First-principles data

* Ni5SbTe2 in I4/mmm, P = 8 GPa: TM density of states within about 0.2 eV of the Fermi level 0.675 states/eV per atom
* tetragonal MnN, (001) biaxial strain, ε = +0.8%: rev-vdW-DF2+SOC density of states within about 0.4 eV of the Fermi level 0.477 states/eV per atom, largest spin moment on one atom 3.140 μB, largest orbital moment on one atom, in size 0.003 μB; vs experiment: unstrained MnN (θ, tetragonally distorted rocksalt, I4/mmm): ordered moment 3.3 μB (for Mn, 298 K, neutron powder diffraction)